Simulation summary

formula, symmetry, theory, result
Cr1 Ga1 V1 Zr1, "F-43m, no. 216", r2SCAN+rVV10, density 6.76 g/cm³; energy above competing phases 59 meV/atom; cohesive energy 4.73 eV/atom
double perovskite Sr2LuNbO6, -, r2SCAN, density 6.50 g/cm³; energy above competing phases -47 meV/atom; cohesive energy 6.54 eV/atom
Au1 Fe1 Pt1, "P4mm, no. 99", r2SCAN, density 16.36 g/cm³; energy above competing phases 62 meV/atom; cohesive energy 4.75 eV/atom; states at Fermi level 0.51 per eV per atom
hafnium oxide phosphate (Hf2O(PO4)2), "C2/m, no. 12", r2SCAN, density 5.52 g/cm³; energy above competing phases -20 meV/atom; cohesive energy 6.58 eV/atom
Nd1 Sb4 Sn4, "R-3m, no. 166", PBEsol, density 6.92 g/cm³; states at Fermi level 0.51 per eV per atom
Hg2RhTaO6, R3, r2SCAN, density 9.86 g/cm³; cohesive energy 4.52 eV/atom
Br2 La2 P1, "R-3m, no. 166", r2SCAN+rVV10, density 4.96 g/cm³; energy above competing phases -29 meV/atom; cohesive energy 5.07 eV/atom; states at Fermi level 0.33 per eV per atom
Li10 S7 Tl2, "P3m1, no. 156", r2SCAN+rVV10, density 3.38 g/cm³; energy above competing phases 22 meV/atom; cohesive energy 3.48 eV/atom